DFT results

PBEsol predicts that Y5Ta2O12 [C2/m] has a cell volume per atom of 13.2 Å3/atom.